Formula, Symmetry, Case, Functional, Remark, Result
tetragonal AgBiF4, P4/mmm, "Ag-on-Bi antisite (AgBi), in the growth environment that most promotes this defect", r2SCAN with HSE06 band edges, further charges may be stable, formation energy at the VBM for charge state -1 0.66 eV; formation energy at the VBM for charge state -2 2.63 eV
MnPd7P2, I4/mmm, "(103) surface, ending in half a plane of Pd over Pd and Pd", r2SCAN meta-GGA, -, Δz of surface Pd (positive away from the slab center) -0.17 Å
(11-1) monoclinic AsTeSe4 surface, C2/m, terminated by a half layer of Se over Se, r2SCAN+rVV10, -, work function Φ 5.2 eV
wurtzite ZnO, -, "diffusion of interstitial Sb, triply positive", HSE06 hybrid DFT, "In r2SCAN a form with the displaced host atom further from the guest, or the host further rearranged, lies up to 0.3 eV below the lowest compact form; this method missed its lab check", barrier height for (0 0 1) in-plane migration 0.99 eV